Calculated properties

a free-standing (10-11) film of 6 cation layers cut from hexagonal (P-3m1) La2O3, indexed on a 3.9 × 3.9 × 6.1 Å cell, 2×1 cell, with 3 H2O taken up on each face per 55 Å² cell / r2SCAN on r2SCAN+rVV10 geometries (remark: not checked against measurements; sensitive to the arrangement of H) / magnitude of the difference between its faces' vacuum levels 0.00 eV
substrate-free ZrO2 film with a thickness of 6 cation layers, cut parallel to the (010) plane of the polar Pca21 crystal, polar axis c, with 2 HF taken up on each face per 27 Å² cell / r2SCAN on r2SCAN+rVV10 geometries (remark: not checked against measurements; sensitive to the arrangement of H) / magnitude of the difference between its faces' vacuum levels 0.00 eV
freestanding Hf0.5Zr0.5O2 membrane with (110) faces and 8 cation layers, derived from the monoclinic P21/c polymorph, Hf and Zr in alternate planes, with 1 HF taken up on each face per 38 Å² cell / LDA on r2SCAN+rVV10 geometries (remark: not checked against measurements; sensitive to the arrangement of H) / magnitude of the difference between its faces' vacuum levels 0.07 eV
unsupported orthorhombic GeO2(001) film (α-PbO2 type, Pbcn, 6 cation layers), indexed on a 4.3 × 5.3 × 4.8 Å cell, 2×1 cell, with 2 H2O taken up on each face per 46 Å² cell / r2SCAN on r2SCAN+rVV10 geometries (remark: not checked against measurements; sensitive to the arrangement of H) / magnitude of the difference between its faces' vacuum levels 0.00 eV